First-principles data

orthorhombic C₈O₄Te₂ [Pnnm, #58], +2% biaxial strain in the (001) plane / DSH / calculated VBM–CBM gap 2.84 eV
orthorhombic CI₂Se₄ [Pna2₁, #33], at 4 GPa / rVV10 / electron effective mass m* 0.35 m0
CsRbNbCl4Br2 [I-4m2], -1.5% uniaxial strain along [001] / r2SCAN meta-GGA / DOS near E_F (about ±0.2 eV) 1.215 states/eV per atom / E_strain 0.362 meV atom⁻¹ / axial stress under uniaxial loading (tensile positive) -0.192 GPa
K2MgZrSe3S [C2/m], C2/m order with 50% unlike pairs / DFT-LDA (remark: doubtful: it includes the strain energy of another functional's geometry) / energy difference ΔE with respect to the Pm ordered configuration 14.27 meV atom⁻¹